Calculated properties

Al<sub>2</sub>CO [R-3m, rhombohedral], N-on-O substitution by a hydrogen-like model (on r2SCAN's band mass) (remark: a hydrogen-like estimate) => defect's acceptor level, above the valence-band top 0.07 eV, defect's deepest level, from the nearer band edge 0.07 eV
skutterudite CoAs<sub>3</sub>, N at an interstitial site by a hydrogen-like model (on r2SCAN's band mass) (remark: a hydrogen-like estimate) => defect's acceptor level, above the valence-band top 0.00 eV
In<sub>2</sub>SbAs [P-4m2, tetragonal], Si-on-Sb substitution by a hydrogen-like model (on r2SCAN+rVV10's band mass) (remark: a hydrogen-like estimate) => defect's acceptor level, above the valence-band top 0.04 eV, defect's deepest level, from the nearer band edge 0.04 eV
HgBeTe₂ [I4̄2d], P-on-Te substitution by a hydrogen-like model (on r2SCAN+rVV10's band mass) (remark: a hydrogen-like estimate) => defect's acceptor level, above the valence-band top 0.02 eV, defect's deepest level, from the nearer band edge 0.02 eV
Ba3SiS5 [Pnma], In on Si's site by r2SCAN+rVV10, against HSE06's band edges => defect's acceptor level, above the valence-band top 0.91 eV, defect's deepest level, from the nearer band edge 0.91 eV
Cu<sub>2</sub>CdGeTeS<sub>3</sub> [Cm, monoclinic], As-on-S substitution by r2SCAN, against HSE06's band edges => defect's acceptor level, above the valence-band top 0.10 eV, defect's deepest level, from the nearer band edge 0.10 eV
Cd<sub>2</sub>Ge<sub>2</sub>AsP<sub>3</sub> [C2, monoclinic], Ti-on-Ge substitution by r2SCAN, against HSE06's band edges => defect's acceptor level, above the valence-band top 1.13 eV, defect's deepest level, from the nearer band edge 0.22 eV
wurtzite InP [P6<sub>3</sub>mc, hexagonal], Be-on-In substitution by a hydrogen-like model (on r2SCAN's band mass) (remark: a hydrogen-like estimate) => defect's acceptor level, above the valence-band top 0.06 eV, defect's deepest level, from the nearer band edge 0.06 eV